Computed values

Crystal & Method & Remark & ΔH$_{diss}$(298 K) of the bond [kJ mol⁻¹] \\
\hline
gas-phase reaction SnH3(NHMe) → SnH3 + NHMe & ωB97M(2)//PBE0-D3(BJ) & not checked against measurements & 282.3 \\